Computed values

a collision-limit estimate on ωB97M(2)//PBE0-D3(BJ) run on gas-phase reaction CoBr3 → CoBr2 + Br (remark: not checked against measurements) finished: maximum possible log10 k∞ at 200 °C, k∞ in s⁻¹ = -0.7, maximum possible log10 k∞ at 300 °C, k∞ in s⁻¹ = 2.1, maximum possible log10 k∞ at 400 °C, k∞ in s⁻¹ = 4.2
a collision-limit estimate on PBE0-D3(BJ) run on gas-phase reaction MgCl(OEt) → MgCl + OEt (remark: not checked against measurements) finished: maximum possible log10 k∞ at 200 °C, k∞ in s⁻¹ = -21.6, maximum possible log10 k∞ at 300 °C, k∞ in s⁻¹ = -14.6, maximum possible log10 k∞ at 400 °C, k∞ in s⁻¹ = -9.7
a collision-limit estimate on ωB97M(2)//PBE0-D3(BJ) run on gas-phase reaction InMe2(nPr) → InMe2 + nPr (remark: not checked against measurements) finished: maximum possible log10 k∞ at 200 °C, k∞ in s⁻¹ = -8.6, maximum possible log10 k∞ at 300 °C, k∞ in s⁻¹ = -3.6, maximum possible log10 k∞ at 400 °C, k∞ in s⁻¹ = -0.2
a collision-limit estimate on PBE0-D3(BJ) run on the gas-phase reaction ZnMe(OH) → ZnMe + OH (remark: not checked against measurements) finished: maximum possible log10 k∞ at 200 °C, k∞ in s⁻¹ = -28.5, maximum possible log10 k∞ at 300 °C, k∞ in s⁻¹ = -20.6, maximum possible log10 k∞ at 400 °C, k∞ in s⁻¹ = -15.0